Computed values

Mo3Ru2N (space group P4132, cubic) by r2SCAN meta-GGA -> mean Bader effective charge QB of Mo 0.85 e, mean Bader effective charge QB of Ru -0.51 e, mean Bader effective charge QB of N -1.53 e
Mg14CoNi (space group Amm2, orthorhombic) by r2SCAN meta-GGA -> mean Bader effective charge QB of Mg 0.58 e, mean Bader effective charge QB of Co -4.06 e, mean Bader effective charge QB of Ni -3.79 e
C11H18BNO5 (space group P21, monoclinic) by r2SCAN+rVV10 -> mean Bader effective charge QB of C 0.12 e, mean Bader effective charge QB of H 0.23 e, mean Bader effective charge QB of B 2.30 e, mean Bader effective charge QB of O -1.35 e, mean Bader effective charge QB of N -1.10 e
Li3Pd3Zn2 (space group R3m, rhombohedral) by r2SCAN meta-GGA -> mean Bader effective charge QB of Li 0.85 e, mean Bader effective charge QB of Pd -0.89 e, mean Bader effective charge QB of Zn 0.06 e
Sc2PdGe2 (space group C2/m, monoclinic) by r2SCAN meta-GGA -> mean Bader effective charge QB of Sc 1.54 e, mean Bader effective charge QB of Pd -0.98 e, mean Bader effective charge QB of Ge -1.05 e
Y2Pt3AgSn4 (space group P-4m2, tetragonal) by r2SCAN meta-GGA -> mean Bader effective charge QB of Y 1.78 e, mean Bader effective charge QB of Pt -1.52 e, mean Bader effective charge QB of Ag -0.39 e, mean Bader effective charge QB of Sn 0.35 e
La6CoIn2Ga (space group R-3, rhombohedral) by r2SCAN meta-GGA -> mean Bader effective charge QB of La 0.87 e, mean Bader effective charge QB of Co -1.16 e, mean Bader effective charge QB of In -1.32 e, mean Bader effective charge QB of Ga -1.41 e
Lu2Ni2Al (space group Immm) by r2SCAN meta-GGA -> mean Bader effective charge QB of Lu 1.44 e, mean Bader effective charge QB of Ni -1.72 e, mean Bader effective charge QB of Al 0.55 e
Ba2Pt6AlGe (space group C2/m, monoclinic) by r2SCAN meta-GGA -> mean Bader effective charge QB of Ba 1.38 e, mean Bader effective charge QB of Pt -0.88 e, mean Bader effective charge QB of Al 2.01 e, mean Bader effective charge QB of Ge 0.49 e
TlAgUTe3 (space group Cmcm, orthorhombic) by r2SCAN+rVV10 -> mean Bader effective charge QB of Tl 0.53 e, mean Bader effective charge QB of Ag -0.01 e, mean Bader effective charge QB of U 1.73 e, mean Bader effective charge QB of Te -0.75 e
Y4Ir7Ga6 (space group Im-3m, cubic) by r2SCAN meta-GGA -> mean Bader effective charge QB of Y 1.78 e, mean Bader effective charge QB of Ir -1.15 e, mean Bader effective charge QB of Ga 0.16 e
Ta4SnB3 (space group P63/mmc, hexagonal) by r2SCAN meta-GGA -> mean Bader effective charge QB of Ta 1.39 e, mean Bader effective charge QB of Sn -0.62 e, mean Bader effective charge QB of B -1.65 e
Y8PdGa2 (space group C2/m) by r2SCAN meta-GGA -> mean Bader effective charge QB of Y 0.97 e, mean Bader effective charge QB of Pd -2.80 e, mean Bader effective charge QB of Ga -2.47 e
Gd2H4Te (space group R-3m, rhombohedral) by r2SCAN meta-GGA -> mean Bader effective charge QB of Gd 1.82 e, mean Bader effective charge QB of H -0.64 e, mean Bader effective charge QB of Te -1.09 e
YScCuGa (space group F-43m, cubic) by r2SCAN meta-GGA -> mean Bader effective charge QB of Y 1.53 e, mean Bader effective charge QB of Sc 1.47 e, mean Bader effective charge QB of Cu -1.26 e, mean Bader effective charge QB of Ga -1.74 e
Ba6Au3N2 (space group I4/mmm, tetragonal) by r2SCAN meta-GGA -> mean Bader effective charge QB of Ba 1.23 e, mean Bader effective charge QB of Au -1.27 e, mean Bader effective charge QB of N -1.79 e
TiNiPdCu (space group I-4m2) by r2SCAN meta-GGA -> mean Bader effective charge QB of Ti 1.49 e, mean Bader effective charge QB of Ni -0.39 e, mean Bader effective charge QB of Pd -0.86 e, mean Bader effective charge QB of Cu -0.24 e
monoclinic SiP2O7 by r2SCAN meta-GGA -> mean Bader effective charge QB of Si 3.40 e, mean Bader effective charge QB of P 3.94 e, mean Bader effective charge QB of O -1.61 e
Y3Co3Ni (space group Cmcm, orthorhombic) by r2SCAN meta-GGA -> mean Bader effective charge QB of Y 1.46 e, mean Bader effective charge QB of Co -1.17 e, mean Bader effective charge QB of Ni -0.88 e
NiTiTe2 (space group Cmce, orthorhombic) by r2SCAN+rVV10 -> mean Bader effective charge QB of Ni -0.32 e, mean Bader effective charge QB of Ti 1.42 e, mean Bader effective charge QB of Te -0.55 e
Eu2AgSi3 (space group Fddd, orthorhombic) by r2SCAN meta-GGA -> mean Bader effective charge QB of Eu 1.34 e, mean Bader effective charge QB of Ag -0.71 e, mean Bader effective charge QB of Si -0.66 e
Na3BiO3 (space group I-43m) by r2SCAN meta-GGA -> mean Bader effective charge QB of Na 0.86 e, mean Bader effective charge QB of Bi 1.51 e, mean Bader effective charge QB of O -1.37 e
RbCoF4 (space group P-1) by r2SCAN+U -> mean Bader effective charge QB of Rb 0.93 e, mean Bader effective charge QB of Co 1.96 e, mean Bader effective charge QB of F -0.72 e
La12ZnSn3 (space group P4/mmm, tetragonal) by r2SCAN meta-GGA -> mean Bader effective charge QB of La 0.58 e, mean Bader effective charge QB of Zn -1.44 e, mean Bader effective charge QB of Sn -1.84 e
Mg5In8Sn (space group I-4) by r2SCAN meta-GGA -> mean Bader effective charge QB of Mg 1.41 e, mean Bader effective charge QB of In -0.87 e, mean Bader effective charge QB of Sn -0.05 e
Zr4Zn2S (space group C2/m) by r2SCAN meta-GGA -> mean Bader effective charge QB of Zr 1.19 e, mean Bader effective charge QB of Zn -1.47 e, mean Bader effective charge QB of S -1.84 e
CsLi2Cu2Br6 (space group C2/m, monoclinic) by r2SCAN+U+rVV10 -> mean Bader effective charge QB of Cs 0.84 e, mean Bader effective charge QB of Li 0.91 e, mean Bader effective charge QB of Cu 0.65 e, mean Bader effective charge QB of Br -0.66 e
Sr3Mn2ZrO9 (space group P-3m1) by r2SCAN+U -> mean Bader effective charge QB of Sr 1.63 e, mean Bader effective charge QB of Mn 2.03 e, mean Bader effective charge QB of Zr 2.60 e, mean Bader effective charge QB of O -1.28 e
Cu6Zn3Ga (space group P21/m, monoclinic) by r2SCAN meta-GGA -> mean Bader effective charge QB of Cu -0.12 e, mean Bader effective charge QB of Zn 0.17 e, mean Bader effective charge QB of Ga 0.19 e
Ca2PtAu2 (space group C2/m) by r2SCAN meta-GGA -> mean Bader effective charge QB of Ca 1.43 e, mean Bader effective charge QB of Pt -1.04 e, mean Bader effective charge QB of Au -0.91 e
Rh4GaAs (space group Pmc21, orthorhombic) by r2SCAN meta-GGA -> mean Bader effective charge QB of Rh -0.22 e, mean Bader effective charge QB of Ga 0.65 e, mean Bader effective charge QB of As 0.22 e
Mn2C (space group P-31m) by r2SCAN meta-GGA -> mean Bader effective charge QB of Mn 0.75 e, mean Bader effective charge QB of C -1.50 e